Compound; Case; Method; Remark; Result
B on Si's site near the interface of amorphous SiO2 on amorphous InGaZnO4 (model 2); 3.0 Å into the amorphous SiO2 from interface 1; HISS; "one site in one model; the same calculation in HSE06 missed its lab check"; E(+1/0) − E_V, with E_V of amorphous InGaZnO4 0.90 eV
substitutional W on an Ga site near the amorphous Al2O3/amorphous InGaZnO4 interface; 2.4 Å into the a-InGaZnO4 from interface 1; TASK; "one site in one model; one charge is only metastable; the glass itself may hold the carrier; the same calculation in HSE06 missed its lab check"; E(+3/+2) − E_V, with E_V of amorphous InGaZnO4 2.53 eV